Calculated properties

Formula & Space group & Method & Result \\
\hline
ZrHf$_{3}$Sr$_{4}$O$_{12}$ & P$\bar{1}$, triclinic & r2SCAN50 & calculated largest energy gap near the Fermi level 9.110 eV; calculated E$_{LUMO}$ − E$_{HOMO}$ 9.110 eV \\
Cu$_{2}$AgPd$_{3}$ & P4/mmm, tetragonal & r2SCAN & density of states within about 0.4 eV of the Fermi energy 0.944 states/eV per atom \\